formula & space group & system & theory & remark & zero-field splitting D (spin-spin part only) [MHz] & size of the zero-field splitting E (spin-spin part only) [MHz] \\
\hline
baddeleyite (O2Zr) & - & carbon incorporated on the oxygen sublattice next to magnesium incorporated on the zirconium sublattice (C_O–Mg_Zr), q = 0, S = 1, 3-coordinate O site, mean O–Zr distance 2.09 Å, near-C1 symmetry & DD-PBE0 on HSE06 geometries & such values missed their lab check; not corrected for spin contamination; values under 150 MHz may be the supercell's & 15615 & 126 \\
hexagonal La2O3 & P-3m1 & N on O's site next to N on O's site, charge +2, spin 1, on the O site with 6 La at a mean 2.73 Å and the O site with 4 La at a mean 2.39 Å, about Cs symmetry & DD-PBE0 on HSE06 geometries & such values missed their lab check; not corrected for spin contamination; values under 150 MHz may be the supercell's & 19336 & 95 \\
4H-CSi & - & magnesium incorporated on the silicon sublattice next to phosphorus incorporated on the silicon sublattice (Mg_Si–P_Si), 4H, charge state +1, S = 1, kk configuration on the Si sublattice, approx. C1 symmetry & DD-PBE0 on HSE06 geometries & such values missed their lab check; not corrected for spin contamination; D's sign means little & -1317 & 437 \\
C & Fd-3m & Mg on C's site next to O on C's site, charge +1, spin 3/2, about Cs symmetry & r²SCAN on HSE06 geometries & such values missed their lab check; the ground state is unsure; not corrected for spin contamination; D's sign means little & -782 & 222 \\
bixbyite In2O3 & - & magnesium incorporated on the indium sublattice next to nitrogen incorporated on the oxygen sublattice (Mg_In–N_O), q = +2, S = 1, 6-coordinate In site, mean In–O distance 2.19 Å, near-C1 symmetry & HSE06 & such values missed their lab check; not corrected for spin contamination & 35635 & 231 \\
cubic O3Y2 & - & calcium incorporated on the yttrium sublattice next to nitrogen incorporated on the oxygen sublattice (Ca_Y–N_O), q = +2, S = 1, 6-coordinate Y site, mean Y–O distance 2.28 Å, near-C1 symmetry & r²SCAN on HSE06 geometries & such values missed their lab check; not corrected for spin contamination & 37698 & 261 \\